Computed values

[DFT (r2SCAN)] CoVGe (space group Pnma), (010) surface, slab thickness = 3.6 Å: surface energy per unit area = 2.11 J m-2
[PBEsol+D3(BJ)] HgBeS2 (space group I-42d), (110) surface, slab thickness = 5.8 Å (remark: doubtful: it includes the strain energy of another functional's geometry): surface energy per unit area = 0.73 J m-2
[SevenNet-0 (machine-learned potential)] GaTi4C2As (space group P-6m2), (11-20) surface, slab thickness = 7.7 Å: surface energy per unit area = 1.92 J m-2
[DFT (r2SCAN)] Nb2ZrC2 (space group Immm), (100) surface, slab thickness = 4.8 Å: surface energy per unit area = 3.24 J m-2
[rev-vdW-DF2] Mo5Ta (space group P-3m1), (11-20) surface, slab thickness = 8.9 Å (remark: doubtful: it includes the strain energy of another functional's geometry): surface energy per unit area = 3.09 J m-2
[SevenNet-0 (machine-learned potential)] Sc4PdZnGa2 (space group R-3m), (11-20) surface, 11.7 Å film: surface energy per unit area = 1.02 J m-2
[SCAN+rVV10] CdPb2Te3 (space group Immm), (001) surface, slab thickness = 6.6 Å (remark: doubtful: it includes the strain energy of another functional's geometry): surface energy per unit area = 0.60 J m-2
[hybrid DFT (HSE06)] CoPS (space group Pmn21), (100) surface, 13.4 Å film (remark: doubtful: it includes the strain energy of another functional's geometry): surface energy per unit area = 1.79 J m-2
[DFT (r2SCAN)] SnCdK2S4 (space group I-42m), (001) surface, slab thickness = 13.4 Å: surface energy per unit area = 0.83 J m-2
[DFT-PBEsol] Al2Ni (space group C2/m), (100) surface, slab thickness = 12.8 Å: surface energy per unit area = 1.22 J m-2
[EAM (force field)] Cu3AgNi (space group R3m), (11-20) surface, slab thickness = 7.8 Å: surface energy per unit area = 1.42 J m-2
[DFT (r2SCAN)] Co5Fe4 (space group I4/mmm), (110) surface, slab thickness = 11.9 Å: surface energy per unit area = 2.47 J m-2
[HSE12s+SOC] ZrPdSb2 (space group P4/nmm), (100) surface, slab thickness = 6.3 Å (remark: doubtful: it includes the strain energy of another functional's geometry): surface energy per unit area = 1.09 J m-2
[DFT (r2SCAN)] Ag2BaSiS2Te2 (space group C2), (100) surface, slab thickness = 14.2 Å (remark: doubtful: the cells may differ in a second way, such as a distortion that only some of them made, so their differences needn't come from the stated change): surface energy per unit area = 0.22 J m-2
[DFT (r2SCAN)] Pt7MnGe2 (space group I4/mmm), (100) surface, slab thickness = 3.9 Å: surface energy per unit area = 1.75 J m-2
[DFT (r2SCAN)] CoMoAs2 (space group P63/mmc), (10-10) surface, 8.9 Å film: surface energy per unit area = 1.70 J m-2
[hybrid DFT (HSE06)] Ba2SrCa (space group P4mm), (110) surface, 10.1 Å film (remark: doubtful: it includes the strain energy of another functional's geometry): surface energy per unit area = 0.36 J m-2
[HISS] NiSiSe (space group Pca2_1), (010) surface, slab thickness = 11.4 Å (remark: doubtful: it includes the strain energy of another functional's geometry): surface energy per unit area = 0.60 J m-2
[DFT-PBEsol] CsYbI3 (space group Pnma), (001) surface, 16.6 Å film: surface energy per unit area = 0.20 J m-2
[GAM] Au2U (space group P6/mmm), (10-10) surface, slab thickness = 16.6 Å (remark: not the ground state; doubtful: it includes the strain energy of another functional's geometry): surface energy per unit area = 0.80 J m-2
[hybrid DFT (HSE06)] Nb4AlSiC2 (space group P-6m2), (11-20) surface, 7.8 Å film (remark: doubtful: it includes the strain energy of another functional's geometry): surface energy per unit area = 2.72 J m-2
[DFT-PBEsol] KCsO (space group C2/m), (001) surface, slab thickness = 20.3 Å: surface energy per unit area = 0.16 J m-2
[r2SCAN+SOC] Al4Pt2Rh (space group R-3m), (0001) surface, slab thickness = 13.7 Å (remark: doubtful: it includes the strain energy of another functional's geometry): surface energy per unit area = 1.57 J m-2
[DFT-PBEsol] NiRu2GeSi2 (space group P4/mmm), (110) surface, slab thickness = 4.2 Å: surface energy per unit area = 1.46 J m-2
[DFT-PBEsol] LuGdO3 (space group Pnma), (001) surface, slab thickness = 11.2 Å: surface energy per unit area = 1.32 J m-2
[DFT (r2SCAN)] Sr2OTe (space group Cmcm), (010) surface, slab thickness = 14.6 Å: surface energy per unit area = 0.54 J m-2
[hybrid DFT (HSE06)] Ti2V2W3 (space group R-3m), (10-11) surface, 3.7 Å film (remark: doubtful: it includes the strain energy of another functional's geometry): surface energy per unit area = 2.90 J m-2
[HSE12s+SOC] Ca3Ag2 (space group P4/mbm), (100) surface, 4.0 Å film (remark: doubtful: it includes the strain energy of another functional's geometry): surface energy per unit area = 0.66 J m-2
[HISS] TiTa4Mo5 (space group P4/mmm), (110) surface, 4.5 Å film (remark: doubtful: it includes the strain energy of another functional's geometry): surface energy per unit area = 3.07 J m-2
[DFT-PBEsol] Rb2Cs2OAt2 (space group I4/mmm), (100) surface, slab thickness = 8.5 Å: surface energy per unit area = 0.17 J m-2
[DFT-PBEsol] L12 Ni3Pt (space group Pm-3m), (311) surface, slab thickness = 5.4 Å: surface energy per unit area = 2.57 J m-2
[hybrid DFT (HSE06)] Sc3Rh2In3 (space group P-62m), (10-10) surface, 6.4 Å film (remark: doubtful: it includes the strain energy of another functional's geometry): surface energy per unit area = 1.53 J m-2